α-Al$_{2}$O$_{3}$, nitrogen-magnesium pair ($\mathrm{N_{O}}$–$\mathrm{Mg_{Al}}$), charge +1, spin 1/2, about C1 symmetry, nucleus: Al with 5 O at 1.86 to 1.96 Å and 1 N at 2.06 Å, 2.06 Å from the atom with the most spin
functional: PBEsol on HSE06 geometries
remark: the isotropic part lacks core polarization
a$_{iso}$(²⁷Al): -15.7 MHz
axial part b of the aluminum-27 hyperfine interaction (A∥ = A$_{iso}$ + 2b): 1.05 MHz

wurtzite AlN (space group P63mc), Hf on Al's site next to a vacancy of Al, charge -1, spin 1/2, about C1 symmetry, nucleus: Al with 4 N at 1.87 to 1.89 Å, 1.87 Å from the atom with the most spin
functional: DFT-HSE06
remark: the isotropic part lacks core polarization
a$_{iso}$(²⁷Al): -29.6 MHz
axial part b of the aluminum-27 hyperfine interaction (A∥ = A$_{iso}$ + 2b): 1.33 MHz